DFT results

We ran r²SCANh on cubic Ba2CaO6Po in Fm-3m (without spin polarization) and found that its calculated minimum direct band gap is 3.29 eV and its density ρ is 6.56 g cm⁻³.
We ran r²SCAN on the rhombohedral Gd2H2RbS2(01-18) surface in R-3m and found that its specific surface energy is 0.6 J/m².
When S on Br's site in Ge2SiSe4Br4 in P2221 is calculated with the study of a defect (r²SCAN+rVV10, against HSE06's band edges, with one trapped carrier's self-interaction removed), the defect formation enthalpy at mid-gap EF under the growth conditions most favourable to the defect is 1.07 eV.
We ran r²SCAN on tetragonal Ge25Si14Sn in P-4 and found that its E_f is 0.0 eV/atom.
We ran r²SCAN+rVV10 on the (100) surface of Be2AlSbTe2 in Cmc21 and found that its specific surface energy is 0.4 J/m².
In experiments on BAs (zincblende, F-43m), the band gap is 1.82 eV. When rhombohedral boron arsenide in R-3m is calculated with HSE, the calculated band gap is 1.0 eV.
We ran r²SCAN+rVV10 on a neutral V_Te center in tetragonal As2Mg2Te2Zn3 in P-421m and found that its vacancy-induced change in total magnetic moment is 0.00 Bohr magnetons.
We ran r²SCAN+U on the orthorhombic F40Mg13NbV6(001) surface in Pmmm and found that its specific surface energy is 1.2 J/m².
We ran r²SCAN on rhombohedral CaO2Sr in R-3m and found that its hole self-trapping energy is 0.31 eV and its depth of the hole polaron level is 1.09 eV.
When orthorhombic GeO6Sr2Zr in Ima2 is calculated with r²SCAN, the average volume per atom is 13 Å^3/atom.
We ran r²SCAN on trigonal OTi3 in P-31c and found that its net magnetization is 0.0 μB per atom.
We ran r²SCAN on monoclinic In5NaRh6 in C2/m and found that its density ρ is 10.28 g cm⁻³, its E_hull (compound itself excluded from the hull) is -7 meV per atom, its cohesion energy is 4.23 eV/atom and its N(EF) is 0.24 per eV per atom.
When tetragonal Se10SrY11Zn2 in P4/nmm is calculated with r²SCAN, the average volume per atom is 25 Å^3/atom.
When the monoclinic Al4CoLa2Os(001) surface in P21/m is calculated with RPBE, the ΔE_N (RPBE) is -1.15 eV.
We ran HSE06+D3 on orthorhombic barium telluride in Cmcm and found that its calculated band gap is 1.9 eV.
When monoclinic S16SnV11 in P2/m is calculated with r²SCAN, the highest magnetic moment on any atom is 1.85 Bohr magnetons, the magnetic polarization J is 0.00 T and the energy advantage of parallel spin alignment over the best alternative arrangement is -86 meV per magnetic atom.
When rhombohedral B2BaO6Th in R-3 is calculated with r²SCAN, the calculated band gap is 5.1 eV.
When the cubic AuLaPt4(110) surface in F-43m is calculated with r²SCAN, the specific surface energy is 1.5 J/m².
We ran r²SCAN on rhombohedral HgInS2 in R-3m and found that its average volume per atom is 22 Å^3/atom.
When a neutral V_In center in monoclinic AsInRh2 in P21/c (In-rich regime) is calculated with r²SCAN, the energy of formation is 3.1 eV.
When the hexagonal AsGeNi2(11-23) surface in P-6m2 (without spin polarization) is calculated with DFT-LDA, the specific surface energy is 1.4 J/m².
When ZnNiMnO4 in P4122 is calculated with r²SCAN+U, the E_f is -1.7 eV/atom.
When HfZrRu2 in Fm-3m is calculated with r²SCAN, the average volume per atom is 17 Å^3/atom.
When monoclinic AgHf2Te4 in Pm is calculated with r²SCAN+rVV10, the density ρ is 7.72 g cm⁻³, the cohesion energy is 4.49 eV/atom and the N(EF) is 0.401 per eV per atom.
We ran HSE06 with spin-orbit coupling where it matters, over all directions on triclinic Be2GeO18Si7 in P1 (carriers: electrons) and found that its average electron effective mass is 0.62 mₑ.
We ran r²SCAN on the cubic Al12As15Ga4Te(110) surface in I-43m and found that its r2SCAN molecular adsorption energy of NH3 is -1.61 eV.
We ran r²SCAN on the (10-10) surface of Hf5Pd3 in P63/mcm and found that its WF is 4.4 eV.
When Ti2NbAu2B4 in P-3m1 is calculated with GGA-PBEsol, the net magnetization is 0.0 μB per atom.
When trigonal Be2HfTe2Zr in P-3m1 is calculated with r²SCAN+rVV10, the density ρ is 8.28 g cm⁻³, the E_hull (compound itself excluded from the hull) is 918 meV per atom, the cohesion energy is 4.05 eV/atom and the N(EF) is 0.62 per eV per atom.
We ran r²SCAN+rVV10 on PtTl in P6/mmm and found that its E_f is -0.1 eV/atom.
We ran r²SCAN+rVV10 on the hexagonal MoSe16W7(0001) surface in P-6m2 and found that its semilocal electron affinity χ = E_vac − EC is 3.97 eV and its IE (semilocal DFT) is 5.06 eV.
We ran r²SCAN+rVV10 on the orthorhombic BaFHgKS2(102) surface in Pmmn and found that its specific surface energy is 0.4 J/m².